Calculated properties

With transition-state theory on r²SCAN+rVV10, we obtain for the reaction O-H* + LaCp3 → O-La(C5H5)2* + CpH (LaCp3 = tris(cyclopentadienyl)lanthanum) on amorphous HfO2 with 6.7 OH per 100 Å² of surface (1.19 nm² periodic slab, gas held at 10 Pa) (remark: this method missed its lab check on sticking probabilities; one patch of a glass that a learned potential made) an E_a(from adsorbed state, 250 °C) in the Arrhenius rate law of 0.37 eV, a log10 of the pre-exponential factor for the reaction from the adsorbed state in s⁻¹ at 250 °C of 12.6, a log10(k/s⁻¹) from the adsorbed state at 250 °C of 9.0, a log10 of the reverse rate constant in s⁻¹ at 250 °C of 6.9 and a log10 of the reactive uptake coefficient at 250 °C of 0.0. With transition-state theory on HSE06-D3(BJ)//r²SCAN+rVV10, we obtain for the reaction [C2H3O2]* + Mo(MeCp)(CO)2(NO) → [C2H3O2]Mo(MeCp)(CO)(NO)* + CO (Mo(MeCp)(CO)2(NO) = dicarbonyl(methylcyclopentadienyl)(nitrosyl)molybdenum) at a full inhibitor layer of acetic acid (bound by AcOH + OH* → C2H3O2* + H2O; 3.4 per nm²), less one molecule per cell, on amorphous SiO2 with 4.1 OH per 100 Å² of surface (1.45 nm² periodic slab, gas held at 10 Pa) (remark: not checked against measurements; from a constrained structure, not a true saddle; one patch of a glass that a learned potential made; the separated products may be too high; the slab has a lower form; with estimated vibrations) a common logarithm of the net per-site reaction rate in s⁻¹ at 150 °C, competition from other reactions ignored of -12.3, a common logarithm of the net per-site reaction rate in s⁻¹ at 250 °C, competition from other reactions ignored of -10.2 and a common logarithm of the net per-site reaction rate in s⁻¹ at 350 °C, competition from other reactions ignored of -8.8. Calculations on the reaction Mo(PhEt)2 → C16H19Mo* + H* (by C-H scission, on the surface's metal atoms; Mo(PhEt)2 = bis(ethylbenzene)molybdenum) at a full inhibitor layer of butanal (bound by butanal → C4H7O* + ½ H2; 5.6 per nm²), less one molecule per cell, on bare TiN(100) (1.78 nm² cell) with optB88-vdW//r²SCAN+rVV10 (remark: not checked against measurements; from a constrained structure, not a true saddle) yield a transition-state level, with the zero of energy at the separated reactants of 1.38 eV. With optB88-vdW//r²SCAN+rVV10, we obtain for the reaction [C2H5S]* + Ru(tmm)(CO)3 → [C2H5S]Ru(tmm)(CO)2* + CO (Ru(tmm)(CO)3 = tricarbonyl(trimethylenemethane)ruthenium) at a full inhibitor layer of diethyl sulfide (bound by Et2S → C2H5S* + C2H5*; 2.5 per nm²) on bare Ru(0001) surface (1.57 nm² supercell) (remark: not checked against measurements; an unconfirmed saddle) a transition-state level, with the zero of energy at the separated reactants of 0.40 eV and an activation energy from the adsorbed state of 1.23 eV. With transition-state theory on r²SCAN+rVV10, we obtain for the reaction WF6 → WF5* + F* at a full inhibitor layer of butanethiol (bound by BuSH → C4H9S* + ½ H2; 6.1 per nm²), less one molecule per cell, on bare W(110) surface (1.48 nm² periodic slab, gas held at 10 Pa) (remark: not checked against measurements; a lower path may exist; from a constrained structure, not a true saddle; the inhibitors move aside, over an unknown barrier; the reference layer relaxed to a lower form; the top may be a constrained point on the way into the layer; with estimated vibrations) an E_a(from adsorbed state, 400 °C) in the Arrhenius rate law of 1.11 eV, a log10 of the pre-exponential factor for the reaction from the adsorbed state in s⁻¹ at 400 °C of 14.4, a log10(k/s⁻¹) from the adsorbed state at 400 °C of 6.1, a log10 of the reverse rate constant in s⁻¹ at 400 °C of 1.2 and a log10 of the one-way (forward) rate per site in s⁻¹ at 400 °C, with no reverse reaction of 4.1.